{"formula": "KHS2O7", "sg": "P2_1/c", "xc": "r2SCAN meta-GGA", "average electron effective mass [m_0]": 0.67}
{"formula": "SrGa2O4", "sg": "Ama2", "xc": "HSE06 hybrid DFT", "calculated minimum direct band gap [eV]": 4.52, "calculated band gap in the presence of spin-orbit coupling [eV]": 4.52, "lab value": "SrGa2O4 (phase not stated): optical gap 4.7 eV (optical absorption)"}
{"formula": "VBa2H6", "sg": "Fm-3m", "xc": "r2SCAN meta-GGA", "total magnetic moment per atom [μ_B/atom]": 0.00}
{"formula": "SnCs2S14", "sg": "P2_1/c", "xc": "r2SCAN+rVV10", "cell volume per atom [Å³/atom]": 27.6}
{"formula": "CrTa2B2", "sg": "P4/mbm", "xc": "r2SCAN meta-GGA", "B–B nearest-neighbor distance [Å]": 1.86, "Ta–B nearest-neighbor distance [Å]": 2.37, "Cr–B nearest-neighbor distance [Å]": 2.39}
{"formula": "CrRb3F7", "sg": "P4/mbm", "xc": "r2SCAN+U", "average net Bader charge per Rb atom [e]": 0.92, "average net Bader charge per Cr atom [e]": 2.32, "average net Bader charge per F atom [e]": -0.72}
{"formula": "Zr2ScYP4", "sg": "P2/m", "xc": "r2SCAN meta-GGA", "C11 [GPa]": 213, "C12 [GPa]": 58.2, "C13 [GPa]": 80.7, "C22 [GPa]": 214, "C23 [GPa]": 80.7, "C33 [GPa]": 191}
{"formula": "TiPtO4", "sg": "I4_1md", "xc": "r2SCAN meta-GGA", "G-modulus [GPa]": 87.9, "E [GPa]": 236, "Poisson ratio": 0.34, "mass per unit volume [g/cm3]": 7.94, "B [GPa]": 244, "universal anisotropy index A^U": 3.4}